{"compound": "B1 cesium hydride", "system": "rubidium atom occupying a cesium lattice site (Rb_Cs), substitution level 1/27", "method": "HSE06@PBE", "calculated widest gap near the Fermi level [eV]": 3.182, "calculated gap between filled and empty levels [eV]": 3.182, "measured": "CsH (Fm-3m): band gap 4.4 eV (at zero pressure)"}
{"compound": "ordered Sn0.2Si0.3Ge0.5", "space_group": "Cm", "system": "gallium atom occupying a tin lattice site (Ga_Sn) (site 1 of 2), substitution level 1/6", "method": "GGA-PBE", "lattice constant a [Å]": 13.59, "lattice constant b [Å]": 4.090, "lattice constant c [Å]": 10.08, "mean distance from the doped site to its 4 nearest neighbours [Å]": 2.488, "change in volume per atom [%]": -1.456}
{"compound": "HfAl(11-20) surface", "space_group": "P-6m2", "system": "7.7 Å thin film", "method": "GGA-PBE", "surface energy [J/m²]": 1.42}
{"compound": "Si4CGe3", "space_group": "Cm", "method": "PET-MAD-S 1.6 (machine-learned potential)", "volume [Å³ per atom]": 18.0}
{"compound": "Hf (hafnium)", "space_group": "P6/mmm", "system": "(0001) surface plane, 13.1 Å thin film", "method": "DFT-LDA", "density of states within about 0.2 eV of the Fermi level [states/eV per atom]": 0.731}
{"compound": "PbSnTe2(010) surface", "space_group": "C2/m", "system": "9.2 Å thin film", "method": "GGA-PBE", "ionization potential [eV]": 4.52}
{"compound": "Ta2WMoS8", "space_group": "Pmm2", "system": "neutral sulfur vacancy defect (Vac_S) (next to 1 Mo and 2 Ta), periodic cell with 24 atoms", "method": "r²SCAN+D3(BJ)", "mean outward shift of the defect site's first shell of neighbours [Å]": -0.085, "largest shift of a host atom [Å]": 0.105}
{"compound": "LiAg", "space_group": "I4_1/amd", "method": "PET-MAD-S 1.6 (machine-learned potential)", "formation energy [eV per atom]": -0.15}
{"compound": "Hg2ZnTeS2", "space_group": "Cm", "system": "neutral tellurium antisite on the zinc site (Te_Zn), periodic cell with 30 atoms", "method": "HSE06+D3(BJ)", "calculated gap between filled and empty levels [eV]": 0.593, "net spin moment of the cell [μB]": 0.000, "largest spin moment on one atom [μB]": 0.008}
{"compound": "3R-MoSe2", "space_group": "R3m", "method": "PBE0@PBE", "calculated smallest direct gap [eV]": 2.680, "measured": "MoSe2 (P63/mmc): smallest direct gap 1.42 eV (bulk)"}
{"compound": "ordered Hf0.5Zr0.5N(100) surface", "space_group": "Pmmn", "system": "6.3 Å thin film", "method": "PET-OMAD-S (machine-learned potential)", "surface energy [J/m²]": 2.49}
{"compound": "KNa3In2Al2", "space_group": "P-4m2", "system": "lead atom occupying an indium lattice site (Pb_In) (site 2 of 2), substitution level 1/8", "method": "GGA-PBEsol", "lattice constant a [Å]": 5.143, "lattice constant c [Å]": 7.349, "mean distance from the doped site to its 8 nearest neighbours [Å]": 3.267, "change in volume per atom [%]": 1.021}
{"compound": "Ag2MnSiO4", "space_group": "P-3m1", "system": "Pb substituting for Ag, under +3% of biaxial strain in the (0001) plane (on the ordered crystal's own axes), 25% Pb", "method": "DFT-LDA", "density of states within about 0.4 eV of the Fermi level [states/eV per atom]": 0.253, "spin polarisation near the Fermi level [%]": -50.80, "net spin moment of the cell [μB]": 5.417, "largest spin moment on one atom [μB]": 2.561}
{"compound": "SnGeSi2O8", "space_group": "C2", "method": "GGA-PBE", "volume [Å³ per atom]": 16.5}
{"compound": "AlN (aluminum nitride)", "space_group": "F-43m", "system": "(110) surface plane, 9.3 Å thin film", "method": "GGA-PBE", "surface energy [J/m²]": 2.22}
{"compound": "In2Ga4N3As3", "space_group": "Cm", "method": "DFT-LDA", "remark": "doubtful: it includes the strain energy of another functional's geometry", "formation energy [eV per atom]": -0.09}
{"compound": "D023 ZrAl3", "space_group": "I4/mmm", "system": "(100) surface, 6.0 Å film", "method": "GGA-PBE", "work function [eV]": 3.98, "measured": "ZrAl3 (phase not stated): work function 3.31 eV (1400 K, approximate)"}
{"compound": "Ca2CuO2Cl2", "space_group": "I4/mmm", "system": "(100) surface, 9.5 Å film", "method": "DFT-LDA", "density of states within about 0.2 eV of the Fermi level [states/eV per atom]": 0.217}
{"compound": "pyrite-type silicon diphosphide(001) surface", "system": "8.5 Å thin film", "method": "GGA-PBEsol", "density of states within about 0.2 eV of the Fermi level [states/eV per atom]": 0.090}
{"compound": "L11 CoPt", "method": "GGA-PBEsol", "lattice constant a [Å]": 2.664, "lattice constant c [Å]": 12.74, "density [g/cm³]": 16.16, "mean distance to the nearest neighbour [Å]": 2.622, "shortest distance between two atoms [Å]": 2.622, "measured": "CoPt (P4/mmm): density 15.5 g/cm³ (permanent magnet grade)"}
{"compound": "Mg2CdZn3Se6", "space_group": "P3m1", "system": "neutral zinc vacancy defect (Vac_Zn) (site 1 of 3), periodic cell with 36 atoms", "method": "GGA-PBE", "remark": "doubtful: the moment doesn't fit the electron count, so bands are partly filled on this k-mesh", "net spin moment of the cell [μB]": 0.889, "largest spin moment on one atom [μB]": 0.171}
{"compound": "ordered Hf0.125Zr0.875N", "space_group": "C2/m", "method": "GGA-PBE", "formation energy [eV per atom]": -1.73}
{"compound": "CrMn2O6", "system": "two-dimensional crystal", "method": "GGA-PBEsol", "largest spin moment on one atom [μB]": 2.828}
{"compound": "Ga2Al3As4Sb", "space_group": "R3m", "method": "GGA-PBEsol", "lattice constant a [Å]": 4.078, "lattice constant c [Å]": 49.90, "density [g/cm³]": 4.448, "mean distance to the nearest neighbour [Å]": 2.473, "shortest distance between two atoms [Å]": 2.448}